Simulation summary

compound	symmetry	system	functional	remark	result
bare W(110)	-	(cyclopentadienyl)tris(dimethylamido)hafnium adsorbed on a full inhibitor layer of pyridine (bound by pyridine → C5H4N* + ½ H2; 4.7 per nm²), less one molecule per cell,, 1.48 nm² cell, gas at 10 Pa	transition-state theory on rev-vdW-DF2//r2SCAN+rVV10	not checked against measurements; with estimated vibrations	common logarithm of the fraction of sites occupied by the intact molecule at equilibrium at 250 °C, disregarding reactions -6.9
Al$_3$Ir	P6$_3$/mmc	-	r2SCAN + SOC	not checked against measurements; the lattice has imaginary phonons at 295 K in one or more functionals	Fermi surface area (both spin channels included) 10.9 Å⁻²; average Fermi velocity 6.16 ×10⁵ m/s; Fermi-level DOS per atom 0.233 states/(eV atom)
amorphous SiO2 on amorphous InGaZnO4 (model 2)	-	mean line of the regular In atoms inside the amorphous InGaZnO4 in a stack	PBEsol on HSE06 geometries	one small model of the interface	σ of the initial-state In 3d core-level shifts over atoms 0.25 eV
a-In-Ga-Zn-O (In:Ga:Zn = 1:2:1) containing an H_i defect	-	H sitting 1.60 Å from the Ga it is bonded to, first O neighbour of H at 2.57 Å, defect in the -1 charge state	r2SCAN	a learned potential made the glass; this method's wavenumbers just missed their lab check	frequency of the highest harmonic H mode 1720 cm^-1; QTAIM charge of H -0.46 e
H-capped Si(110) with H bonded 1:1 to the top-layer Si atoms	-	Si atom (in C3H9Si; bonded to 3 C, and to Si of the surface) of the adsorbed product of the step Si-H* + SiMe3(NMe2) → Si-SiMe3* + HNMe2, coverage 0.80 × 10¹⁴ cm⁻²	r2SCAN+rVV10	the product may have lower forms	minimum Si–C bond length 1.87 angstrom; maximum bond distance r$_{max}$(Si–C) 1.88 angstrom; length of the Si–Si bond to the surface 2.40 angstrom; z − z(top heavy atom of the adsorbate-free surface) 2.5 angstrom
isolated neutral Be–Sb diatomic system	-	b = 0 trajectory on the lowest electronic state found, as a function of relative translational energy	scalar-relativistic r2SCAN	not checked against measurements	r$_{min}$ at 1000 eV 0.3717 angstrom; r$_{min}$ at 3000 eV 0.2317 angstrom
amorphous In-Zn oxide (In:Zn = 1:1)	-	O atom (neighbours Zn at 1.91 Å (which has 3 O), Zn at 1.95 Å (4 O), In at 2.12 Å (6 O); 2.74 Å from the defect) at interstitial H (charge 0; as H on metal; nearest metals Zn at 1.6 Å, Zn at 1.9 Å, In at 2.4 Å, Zn at 3.1 Å and Zn at 3.2 Å)	LAK on r2SCAN geometries	a learned potential made the glass; the structure isn't a minimum in HSE06; this form is never the stable one in HSE06	¹⁷O isotropic hyperfine coupling constant -25.1 MHz; smallest-magnitude principal component of the oxygen-17 hyperfine interaction -5.6 MHz; principal value of A(¹⁷O) with the second-largest magnitude -6.1 MHz; principal value of A(¹⁷O) with the largest magnitude -63.7 MHz
clean α-Al$_2$O$_3$(0001)	-	C atom (in C2H6FSi; bonded to 3 H and Si; one of 2 alike) of reacted SiMe3F (split into C2H6FSi (on Al and O) and CH3 (on Al)), coverage 0.73 × 10¹⁴ cm⁻²	PBEsol ΔSCF on r2SCAN+rVV10 geometries	not checked against measurements; other products may be lower	core-level C 1s binding-energy shift (relative to C bonded to 3 H and Si in gaseous SiMe3F) -0.62 eV
am-Ga$_2$O$_3$	-	Ga atom (bonded to 4 O; 3.64 Å from the defect) at interstitial H (charge -1; as a hydroxyl; nearest metals Ga at 2.6 Å, Ga at 2.6 Å, Ga at 2.8 Å, Ga at 2.9 Å and Ga at 3.1 Å)	HSE06 on r2SCAN geometries	such values missed their lab check; a learned potential made the glass; metals trap two of the electrons, and in HSE06 such forms are almost never as stable as charge +1; includes a lasting rearrangement of the glass	⁷¹Ga NMR quadrupolar coupling parameter C_Q -21.4 MHz
gas-phase reaction HfCp2Cl2 + SiH3OH → Hf(OSiH3)Cp2Cl + HCl	-	second reactant: a molecular model of a lone silanol, in its smallest model; surface modeled: silica	PBE0-D3(BJ)//ωB97X-D3(BJ)	not checked against measurements	heat of reaction ΔH at 298 K 17.3 kJ/mol
H$_2$O adsorbed on the NiSi (010) facet terminated by nickel and silicon (b axis shortest, c axis longest)	-	-	r2SCAN+rVV10//rev-vdW-DF2	the same calculation in rev-vdW-DF2 missed its lab check on binding energies	harmonic free energy of adsorption at 10 Pa and 200 °C 0.36 eV; harmonic free energy of adsorption at 10 Pa and 300 °C 0.59 eV; harmonic free energy of adsorption at 10 Pa and 400 °C 0.81 eV
isolated neutral B–Ti diatomic system	-	lowest electronic state located, positive if the negative end points away from Ti	scalar-relativistic r2SCAN	-	electric dipole moment μ(r = 0.1 Å) 1.80 D; electric dipole moment μ(r = 0.125 Å) 1.58 D; electric dipole moment μ(r = 0.15 Å) 1.37 D; electric dipole moment μ(r = 0.2 Å) 1.06 D; electric dipole moment μ(r = 0.25 Å) 2.69 D; electric dipole moment μ(r = 0.3 Å) 2.38 D
gas-phase reaction SiHCl3 → SiCl3 + H	-	-	ωB97M-V//PBE0-D3(BJ)	not checked against measurements	ΔH$_{rxn}$ at 298 K 387.9 kJ/mol
a-Si$_3$N$_4$ with an areal density of 4.3 per nm² for NH$_2$ and 4.3 per nm² for NH	-	MoCl5 adsorbed on a full inhibitor layer of hexafluoroacetylacetone (enol) (bound by Hhfac + NH2* → C5HO2F6* + NH3; 1.7 per nm²), less one molecule per cell,, 1.16 nm² periodic slab model	transition-state theory on HSE06-D3(BJ)//r2SCAN+rVV10	not checked against measurements; one patch of a glass that a learned potential made; the slab has a lower form; with estimated vibrations	Arrhenius desorption activation energy of the intact molecule at 400 °C 1.46 eV; log10 of the rate coefficient for molecular desorption in s⁻¹ at 250 °C 3.9; log10 of the rate coefficient for molecular desorption in s⁻¹ at 400 °C 7.1; log10 of the rate coefficient for molecular desorption in s⁻¹ at 550 °C 9.0
rutile TiO2	-	(111) film strained 25% of the way to the lattice of MoO2, space group C2/c, the ideal rutile cell's axes a ≤ b	r2SCAN+rVV10	not checked against measurements	lattice constant a 4.619 angstrom; lattice constant b 4.619 angstrom; unit cell parameter c 2.943 angstrom; volume per formula unit 31.38 Å³; max(abs(α − 90°), abs(β − 90°), abs(γ − 90°)) 0.8 degrees
AlN(0001) with every outermost Al atom capped, 75% by NH$_2$ and 25% by NH$_3$	-	reaction N-H* + Ru(EtCp)(NC4H4) → N-Ru(EtCp)* + pyrrole (Ru(EtCp)(NC4H4) = (ethylcyclopentadienyl)(pyrrolyl)ruthenium), 1.00 nm² periodic slab, gas held at 10 Pa	transition-state theory on HSE06-D3(BJ)//r2SCAN+rVV10	r2SCAN+rVV10 missed its lab check on sticking probabilities; a higher saddle may lie on the way; other bonds change too; the polar slab has an unscreened field	log10 of the net rate per site in s⁻¹ at 150 °C, for this reaction in the absence of competing ones -19.1; log10 of the net rate per site in s⁻¹ at 250 °C, for this reaction in the absence of competing ones -15.5; log10 of the net rate per site in s⁻¹ at 350 °C, for this reaction in the absence of competing ones -13.0; log10 of the net rate per site in s⁻¹ at 450 °C, for this reaction in the absence of competing ones -11.2
the gas-phase oxidative addition Ir(acac)(CO) + H2O → IrH(acac)(OH)(CO)	-	acac: acetylacetonate	ωB97M-V//ωB97X-D3(BJ)	-	Eckart tunneling correction factor for the highest transition state at 100 °C 1; Eckart tunneling correction factor for the highest transition state at 200 °C 1; Eckart tunneling correction factor for the highest transition state at 300 °C 1; Eckart tunneling correction factor for the highest transition state at 400 °C 1
ML NbOCl$_2$ (structure type: NbOI$_2$)	-	biaxial strain ε = -4%, zero polar displacement, lattice fixed to that of the polar phase	LDA	not checked against measurements; it has no polar well	relative energy vs. the polar state 0.0 meV per 8-atom cell
gaseous CrO3	-	name: chromium trioxide	ωB97M-V without VV10//ωB97X-D3(BJ)	not checked against measurements	isotropic static electronic polarizability 5.81 Å³
gaseous ScCp2	-	name: bis(cyclopentadienyl)scandium	ωB97M-V//ωB97X-D3(BJ)	-	Sc 3d character of the orbital vacated on vertical ionization 65 %; C 2p character of the orbital vacated on vertical ionization 15 %; residual weight of the vertically ionized orbital after projecting out the occupied free-atom shells 19 %; RMS radius of the orbital vacated by vertical ionization 1.5 angstrom
a 4-atom Rh cluster on Mo(110)	-	unreacted with the surface	RPBE	the same calculation in r2SCAN+rVV10 missed its lab check	energy of the heaped or upright form less the flat-lying form 2.68 eV
Co at the Σ9 (221)[1$\bar{1}$0] symmetric tilt boundary in face-centred cubic Cu	-	substitutional at Cu site, 5.21 solute atoms/nm²	LDA + Landauer transport	the same calculation in r2SCAN missed its lab check on pure metals' clean boundaries; the solute hardly binds there; the solute's site lies off the boundary plane; what a magnetic solute adds depends strongly on the functional	change in specific resistance relative to the clean grain boundary 0.258 fΩ m²; RA 0.499 fΩ m²; ⟨R⟩, average electron reflection probability 36.3 %; Landauer conductance per unit area 0.7271 ×10¹⁵ S/m²
interstitial C in the subsurface of Co/Si-terminated CoSi(100)	-	C areal density 1.3 nm⁻², energetically preferred site in the top 2.15 Å of the solid	r2SCAN+rVV10 on rescaled rev-vdW-DF2 geometries	the same calculation in rev-vdW-DF2 missed its lab check on pure metals; the slab may have a lower magnetic state	energy with respect to surface-adsorbed C 0.74 eV
[Al(N(CH$_3$)$_2$)2Cl] adsorbed on the Al$_3$Sc(111) slab with both Al and Sc in its terminating layer	-	-	rev-vdW-DF2	-	aluminum–chlorine bond length in the adsorbate 2.16 angstrom
Rh (fcc) sigma-3 (112)[1$\bar{1}$0] symmetric tilt grain boundary containing S	-	solute on the roomiest Rh site, 0.71 nm² of boundary per solute atom	r2SCAN	this method missed its lab check	energy of the segregated solute minus that of the solute on a substitutional site in bulk Rh -0.64 eV
reactant complex of the gas-phase reaction NH3 + Si(OH)3(Si(OH)3) → SiH(OH)3 + Si(OH)3(NH2)	-	singlet; second reactant: a molecular model of an oxygen vacancy, which is an Si-Si bond; surface modeled: silica	ωB97X-D3(BJ)	-	H-N bond length (bond that breaks during the reaction) 1.02 angstrom; bond order (Mayer) of the H–N bond broken on going from reactants to products 0.99; internuclear distance R(Si-Si) of the bond that undergoes scission 2.33 angstrom; bond order (Mayer) of the cleaving Si–Si bond 0.87; H-Si bond distance (bond that forms during the reaction) 3.31 angstrom; H-Si MBO (bond formed on reaction) 0.00
cubic diamond (C)	-	substitutional Al atom (AlC), charge +1, spin 1, about C3v symmetry, nucleus: Al with 4 C at 1.76 to 1.81 Å, part of the defect, 1.81 Å from the atom with the most spin	r2SCAN on HSE06 geometries	probably depends on the cell's size	²⁷Al C$_Q$ -15.4 MHz; net spin within the atom's Voronoi cell 0.089 electrons
Ru-on-Ru(0001) thermal ALD (Ru(cymene)(tmm) → O$_2$)	-	doses: 10 Pa for 2 s then 100 Pa for 10 s, with 5 s purges, cymene: p-cymene, tmm: trimethylenemethane	a mean-field microkinetic model on optB88-vdW//rev-vdW-DF2 (worse than guessing on published processes)	this model missed its lab check; the model has no sink for the precursor's carbon, so any that stays limits growth; no growth of Ru, with solid RuO2 favoured; that may be false, as this functional puts deposition too far uphill	net growth per cycle (GPC) of Ru at 100 °C 0.00 atoms/nm²; net growth per cycle (GPC) of Ru at 200 °C 0.00 atoms/nm²
single Rh atom on freestanding pristine monolayer 1T-TiS$_2$	-	transition-state structure for through-plane migration across the sheet	r2SCAN+rVV10	-	normal distance to the central plane of the 2D layer 0.26 angstrom; Bader effective charge of Rh, positive for electron loss 0.02 e; site-projected moment of Rh (Hirshfeld scheme) 0.32 μ_B; total spin magnetic moment 0.99 μ_B; nearest-neighbor Rh–S distance 2.31 angstrom; nearest-neighbor Rh–Ti distance 2.38 angstrom
amorphous InGaZnO4 (cooled at 3 K/ps)	-	Ga atom (with a share of the trapped electrons; neighbours O at 1.85, 2.04 and 2.09 Å; nearest metal Zn at 2.61 Å; 1.56 Å from the defect) at an O vacancy holding one H (charge -1; as H on metal; the missing O was bonded to 2 Ga and 1 Zn; nearest metals Ga at 1.6 Å, Zn at 1.7 Å, Ga at 2.1 Å, Ga at 3.1 Å and Zn at 3.5 Å)	LAK on r2SCAN geometries	such values missed their lab check; a learned potential made the glass; it may ionize in a larger cell; metals trap two of the electrons, and in HSE06 such forms are almost never as stable as charge +1	⁷¹Ga NMR quadrupolar coupling parameter C_Q -31.0 MHz; quadrupolar asymmetry 0.79
W(CH3)2 adsorbed on Si-terminated tetragonal WSi2(112)	-	-	rev-vdW-DF2	some starts fell apart, so it may be short-lived	d$_{min}$(W–Si), adsorbate W to surface Si 2.46 angstrom; nearest-neighbor distance from adsorbate W to surface W 3.14 angstrom; d$_{min}$(C–Si), adsorbate C to surface Si 1.92 angstrom; tungsten–carbon bond length in the adsorbate 2.65 angstrom; maximum C-H bond length within the adsorbate 1.15 angstrom; maximum W-H bond length within the adsorbate 2.16 angstrom
the gas-phase protolysis SiH2Cl2 + H2O2 → SiH2ClOOH + HCl	-	-	ωB97X-D3(BJ)	-	ΔS$_r$(T = 298 K, P = 1 bar) -9.9 J/(mol K); ΔZPE_rxn -9.1 kJ/mol